DFT results

compound	space group	functional	result
Cu2CeCsAs2	P-3m1, no. 164	r²SCAN	net magnetic moment 0.17 μB/atom
AgSn2Se3S	R-3m	r2SCAN+rVV10	mean Bader basin volume (Ag) 23.0 Å³; mean Bader basin volume (Sn) 18.0 Å³; mean Bader basin volume (Se) 30.6 Å³; mean Bader basin volume (S) 26.2 Å³